{"compound": "W-substituted β-Ga2O3 (C2/m, W on Ga sites, W/(W+Ga) = 4.17 at.%, 1.6×10²¹ cm⁻³)", "system": "periodic supercell, dopant charge state q = 0, site next to 6 O, undoped r2SCAN cell parameters, site point group m, SOC not included", "method": "LAK on r²SCAN geometries", "remark": "not checked against measurements; dopant states pin the Fermi level, so the carrier count is an estimate", "calculated average energy above Ev of the dopant-induced gap band in the majority-spin channel [eV]": 3.03, "calculated offset from the valence band maximum to the bottom of the majority-spin in-gap dopant band [eV]": 2.97, "calculated in-gap impurity band (IB) upper edge for majority spin (VBM = 0) [eV]": 3.07, "fractional occupancy f of the majority-spin impurity band within the gap [%]": 100, "projection of the spin-up (majority) in-gap impurity band onto the W atom [%]": 80, "weight on the first coordination shell of W of the majority-spin impurity band (IB) within the bandgap [%]": 9}
{"compound": "polar o-Hf0.5Zr0.5O2 with 6.25% of the cations replaced by Sc and 1.56% of the O sites left vacant as compensation", "system": "(111) film, +1% biaxial strain, Hf15Zr15Sc2O63 SQS cell, homogeneous polarization switching via the tetragonal phase", "method": "r²SCAN+rVV10", "transition-state cell volume normalised by the number of cation sites [Å³]": 33.68, "calculated VBM–CBM gap (at the transition state) [eV]": 4.3}
{"compound": "freestanding MoS2 monolayer with adsorbed WF6", "system": "intact molecule, surface coverage 0.72 nm^-2", "method": "rev-vdW-DF2//r²SCAN+rVV10", "remark": "not checked against measurements", "Ead (negative values indicate attraction to the surface) [eV]": -0.23}
{"compound": "electron-induced loss of a singly charged chlorine cation from gas-phase SiCl2(C2H4) leaving neutral SiCl(C2H4) and 2 free electrons", "method": "CCSD(T)//ωB97X-D3(BJ)", "remark": "not checked against measurements", "0 K thermochemical limit for the reaction [eV]": 17.49}
{"compound": "amorphous Ga2O3", "system": "Ga atom (neighbours O at 1.82, 1.84, 1.86 and 1.91 Å; nearest metal Ga at 2.97 Å; 2.85 Å from the defect) at an O vacancy (charge +2; the missing O was bonded to 3 Ga; nearest metals Ga at 2.6 Å, Ga at 2.8 Å, Ga at 2.8 Å, Ga at 3.0 Å and Ga at 3.2 Å)", "method": "HSE06 ΔSCF on r²SCAN geometries", "remark": "not checked against measurements; a learned potential made the glass; without the cell's charged background, about 0.2 eV higher per unit of positive charge", "Ga 2p core-level binding energy shift relative to the Ga average in the defect-free film [eV]": 0.62}
{"compound": "alpha-quartz silicon(IV) oxide", "space_group": "P3221, #154", "system": "carbon-on-silicon substitution (CSi), net magnetization 1 μB (q = -1), 0 μB (q = -2)", "method": "DD-r²SCAN", "remark": "it has rearranged away from the named sites; one charge is never the lowest (negative U); the same atoms are lower as another defect; such values missed their lab check", "vertical photoionisation energy for electron release from charge state -2 [eV]": 3.49, "vertical photoluminescence energy for hole capture at charge -2 [eV]": 7.09}
{"compound": "Sr + Pt system (two neutral atoms in free space)", "system": "lowest electronic state found, interaction energy divided by the bare nuclear Coulomb repulsion", "method": "scalar-relativistic r²SCAN", "remark": "not checked against measurements; lacks spin-orbit coupling, which matters here", "screening function at r = 1.1 Å": 0.00378, "screening function at r = 1.2 Å": 0.00256, "screening function at r = 1.3 Å": 0.00172, "screening function at r = 1.4 Å": 0.00112, "screening function at r = 1.5 Å": 0.000705, "screening function at r = 1.6 Å": 0.000411}
{"compound": "am-InGaZnO4", "system": "Ga atom (neighbours O at 1.83, 1.84 and 1.86 Å; H at 1.60 Å; nearest metal Zn at 2.87 Å; 1.6 Å from the defect) at an O vacancy holding one H (charge +1; as H on metal; the missing O was bonded to 1 In, 1 Ga and 1 Zn; nearest metals Ga at 1.7 Å, Zn at 2.1 Å, In at 2.3 Å, Zn at 2.8 Å and Zn at 3.0 Å)", "method": "LAK ΔSCF on r²SCAN geometries", "remark": "not checked against measurements; a learned potential made the glass; without the cell's charged background, about 0.2 eV higher per unit of positive charge", "Ga 2p core-level binding energy shift relative to the Ga average in the defect-free film [eV]": 0.09}
{"compound": "GaN (wurtzite), La content 16.7% of cation sites", "system": "(0001) film, -3% epitaxial strain, one Ga40La8N48 SQS supercell, single-domain state", "method": "LDA", "remark": "not checked against measurements", "piezoelectric constant e33 [C/m²]": 0.59, "piezoelectric constant e31 [C/m²]": -0.78, "piezoelectric constant e15 [C/m²]": -0.69, "e31,f [C/m²]": -1.01}
{"compound": "titanium(III) nitride", "space_group": "Fm-3m, #225", "system": "under equibiaxial tensile strain in the (111) plane, relaxed along the normal", "method": "r2SCAN", "interatomic distance of the most elongated Ti-N neighbor pair at 0% applied biaxial strain [Å]": 2.116, "interatomic distance of the most elongated Ti-N neighbor pair at 0.8% applied biaxial strain [Å]": 2.123, "interatomic distance of the most elongated Ti-N neighbor pair at 2% applied biaxial strain [Å]": 2.135, "interatomic distance of the most elongated Ti-N neighbor pair at 4% applied biaxial strain [Å]": 2.156, "interatomic distance of the most elongated Ti-N neighbor pair at 6% applied biaxial strain [Å]": 2.176, "interatomic distance of the most elongated Ti-N neighbor pair at 8% applied biaxial strain [Å]": 2.198}
{"compound": "amorphous In-Ga-Zn-O (In:Ga:Zn = 1:4:1)", "system": "Ga atom (bonded to 5 O at 1.87 to 2.09 Å), melt-quench model no. 2, without defects", "method": "HSE06 on r²SCAN geometries", "remark": "such values missed their lab check; a learned potential made the glass", "nuclear quadrupole coupling constant C_Q of ⁷¹Ga [MHz]": 17.6}
{"compound": "(0001) surface of β-Si3N4 with NH2 and NH coverages of 6.0 and 6.0 nm⁻²", "system": "O atom (in a molecule with no bond to the surface; bonded to H and C; donating an H bond to N) of intact adsorbed acetic acid, adsorbate coverage of 0.67 per nm²", "method": "r²SCAN on r²SCAN+rVV10 geometries", "net Bader charge of the oxygen atom in the ground state [e]": -1.26, "final-state Bader charge of O, including the core-hole charge [e]": -0.73, "core-hole-induced increase in the adsorbate's Bader electron count (overestimates CT)": 0.15}
{"compound": "RuAl", "space_group": "Pm-3m", "system": "Co on Ru's site", "method": "RPBE + defect scattering theory", "remark": "not checked against measurements; may not be converged with the cell's size; it's magnetic in only some functionals", "residual resistivity increase per at.% of defects, dilute limit [μΩ cm per at.%]": 0.627}
{"compound": "gas-phase ion-pair formation e⁻ + Ru(chd) → Ru⁻ + chd⁺ + e⁻", "system": "chd: 1,3-cyclohexadiene", "method": "B2GP-PLYP-D3(BJ)//ωB97X-D3(BJ)", "remark": "not checked against measurements; an atom's spin-orbit lowering may be too small", "0 K thermochemical limit for the reaction [eV]": 9.77}
{"compound": "the gas-phase dissociative electron attachment e⁻ + AlH2Br → AlHBr + H⁻", "method": "CCSD(T)//ωB97X-D3(BJ)", "remark": "not checked against measurements", "0 K thermochemical limit for the reaction [eV]": 2.83}
{"compound": "gas-phase reaction TeH(NEt2) → Te + HNEt2", "method": "transition-state theory on CCSD(T)//PBE0-D3(BJ)", "remark": "not checked against measurements; the products need a change of spin", "log10(k∞/s⁻¹) at 200 °C": -1.3, "log10(k∞/s⁻¹) at 300 °C": 1.2, "log10(k∞/s⁻¹) at 400 °C": 3.0}